## Ga5Al3As4Sb4 (space group Cm), Sn substituting for Sb (site 1 of 4), 1 in 8
HSE06 results
remark: doubtful
total spin magnetic moment of the cell: 0.000 μB
highest spin moment of any atom: 0.000 μB

## Rb$_2$AsP$_2$ (space group Fmmm, orthorhombic), neutral rubidium-site vacancy (8-fold site), 50 atoms per supercell
r2SCAN results
remark: doubtful: the moment doesn't fit the electron count, so bands are partly filled on this k-mesh
total spin magnetic moment of the cell: 0.513 μB
highest spin moment of any atom: 0.018 μB

## α-sodium thioantimonate, neutral antimony-site vacancy, 32 atoms per supercell
PBEsol results
total spin magnetic moment of the cell: 3 μB
highest spin moment of any atom: 0.489 μB

## CaV$_2$O$_5$ (space group P2$_1$/m, monoclinic), lead substitutional on vanadium, site fraction 1/8
r2SCAN results
total spin magnetic moment of the cell: 3 μB
highest spin moment of any atom: 0.777 μB

## 2H-molybdenum disulfide (space group P6$_3$/mmc, hexagonal), cerium substitutional on molybdenum, site fraction 1/8
rVV10 results
remark: doubtful: the moment doesn't fit the electron count, so bands are partly filled on this k-mesh
total spin magnetic moment of the cell: 0.812 μB
highest spin moment of any atom: 0.110 μB

## SrV$_2$P$_4$O$_{14}$ (space group P-1, triclinic), nitrogen substitutional on phosphorus (site 1 of 2), site fraction 1/8
PBEsol results
total spin magnetic moment of the cell: 8 μB
highest spin moment of any atom: 1.647 μB

## IrAsTe (space group P213), O substituting for As, 1 in 8
rSCAN results
remark: doubtful: the moment doesn't fit the electron count, so bands are partly filled on this k-mesh
total spin magnetic moment of the cell: 0.778 μB
highest spin moment of any atom: 0.181 μB

## wolframite-type magnesium tungstate (space group P2/c, monoclinic), bismuth substitutional on magnesium, site fraction 1/4
r2SCAN+rVV10 results
total spin magnetic moment of the cell: 1 μB
highest spin moment of any atom: 0.231 μB

## Rb2As2SSe3 (space group P1, triclinic), tin-on-arsenic substitution (Sn_As) (site 1 of 2), 1 in 8
PBEsol results
total spin magnetic moment of the cell: 1 μB
highest spin moment of any atom: 0.160 μB

## ordered GaP$_{0.25}$As$_{0.25}$Sb$_{0.5}$ (space group Pmm2, orthorhombic), neutral antisite gallium on the phosphorus sublattice, 32 atoms per supercell
r2SCAN results
remark: doubtful
total spin magnetic moment of the cell: 0.296 μB
highest spin moment of any atom: 0.040 μB

## trirutile-type nickel tantalate, cadmium substitutional on tantalum, site fraction 1/8
r2SCAN+rVV10 results
total spin magnetic moment of the cell: 5 μB
highest spin moment of any atom: 1.521 μB

## Na$_2$AuSn$_3$ (space group P6$_3$/mmc, hexagonal), tungsten substitutional on sodium (6-fold site), site fraction 1/8
HSEsol results
remark: doubtful: the moment doesn't fit the electron count, so bands are partly filled on this k-mesh
total spin magnetic moment of the cell: 2 μB
highest spin moment of any atom: 1.278 μB

## ScGe2TaO8 (space group I-4m2), neutral H interstitial, 24-atom cell
HLE17 results
total spin magnetic moment of the cell: 1 μB

## bismuth vanadate (space group Pnna, orthorhombic), tungsten substitutional on vanadium, site fraction 1/8
r2SCAN results
total spin magnetic moment of the cell: 1 μB
highest spin moment of any atom: 0.401 μB

## rock-salt hafnium carbide, chromium substitutional on hafnium, site fraction 1/16
mBEEF results
remark: doubtful
total spin magnetic moment of the cell: 2.608 μB

## ordered Cs$_{1.5}$K$_{0.5}$S (space group P-4m2, tetragonal), barium substitutional on cesium (site 2 of 3), site fraction 1/12
r2SCAN results
remark: doubtful
total spin magnetic moment of the cell: 0.078 μB
highest spin moment of any atom: 0.003 μB

## Zr$_2$TiGeO$_8$ (space group I-4, tetragonal), gallium substitutional on germanium, site fraction 1/4
PBEsol results
remark: doubtful: the moment doesn't fit the electron count, so bands are partly filled on this k-mesh
total spin magnetic moment of the cell: 0.550 μB
highest spin moment of any atom: 0.032 μB

## wolframite-type magnesium molybdate (space group P2/c, monoclinic), hafnium substitutional on molybdenum, site fraction 1/4
MS0 results
total spin magnetic moment of the cell: 2 μB
highest spin moment of any atom: 0.646 μB

## hexagonal delafossite ScCuO$_2$, gadolinium substitutional on scandium, site fraction 1/8
PBEsol results
total spin magnetic moment of the cell: 7 μB
highest spin moment of any atom: 6.737 μB

## hexagonal yttrium oxide (space group P-3m1, trigonal), ruthenium substitutional on yttrium, site fraction 1/12
PBEsol results
total spin magnetic moment of the cell: 1 μB
highest spin moment of any atom: 0.585 μB

## β-magnesium orthosilicate, silver substitutional on silicon, site fraction 1/8
r2SCAN results
total spin magnetic moment of the cell: 3 μB
highest spin moment of any atom: 0.724 μB

## InGa$_4$Al$_2$P$_7$ (space group R3m, rhombohedral), neutral phosphorus-site vacancy (site 1 of 7), 42 atoms per supercell
HSE06 results
remark: doubtful
total spin magnetic moment of the cell: 1 μB

## Al$_6$P$_3$AsSb$_2$ (space group P3m1, trigonal), mercury substitutional on aluminum (site 4 of 6), site fraction 1/18
PBEsol+D3(BJ) results
remark: doubtful
total spin magnetic moment of the cell: 0.350 μB
highest spin moment of any atom: 0.033 μB

## SnP$_2$O$_6$F$_2$ (space group P-3, trigonal), germanium substitutional on phosphorus, site fraction 1/6
rev-vdW-DF2 results
total spin magnetic moment of the cell: 1 μB
highest spin moment of any atom: 0.181 μB

## NbVO$_5$ (space group Pnma, orthorhombic), indium substitutional on vanadium, site fraction 1/4
HSE06 results
remark: doubtful
total spin magnetic moment of the cell: 2 μB

## zinc peroxide (space group Pa-3, cubic), arsenic substitutional on zinc, site fraction 1/16
r2SCAN results
total spin magnetic moment of the cell: 1 μB
highest spin moment of any atom: 0.058 μB

## 21R-silicon carbide, bismuth substitutional on silicon (site 2 of 7), 4.76% Bi doping
PBEsol results
remark: doubtful
total spin magnetic moment of the cell: 0.250 μB
highest spin moment of any atom: 0.029 μB

## YBiV$_2$O$_8$ (space group I-4m2, tetragonal), hydrogen substitutional on oxygen (site 2 of 2), 12.5% H doping
r2SCAN+D3(BJ) results
total spin magnetic moment of the cell: 1 μB

## ramsdellite TiO2 (space group Pnma), Sb substituting for Ti, 6.25% Sb
PBEsol results
total spin magnetic moment of the cell: 0.963 μB
highest spin moment of any atom: 0.098 μB

## Zr$_2$Sn$_3$S$_5$Se$_5$ (space group P3m1, trigonal), chlorine substitutional on sulfur (site 3 of 5), site fraction 1/15
rVV10 results
remark: doubtful: the moment doesn't fit the electron count, so bands are partly filled on this k-mesh
total spin magnetic moment of the cell: 0.574 μB
highest spin moment of any atom: 0.103 μB

## triclinic CuWO4 (space group P-1), Cd substituting for W, 1 in 4
r2SCAN results
remark: not the ground state
total spin magnetic moment of the cell: 2.001 μB
highest spin moment of any atom: 0.980 μB

## ordered Mg$_{0.5}$Cd$_{0.5}$S$_{0.75}$Te$_{0.25}$ (space group R3m, rhombohedral), arsenic substitutional on tellurium, site fraction 1/4
PBEsol results
remark: doubtful: the moment doesn't fit the electron count, so bands are partly filled on this k-mesh
total spin magnetic moment of the cell: 0.556 μB
highest spin moment of any atom: 0.192 μB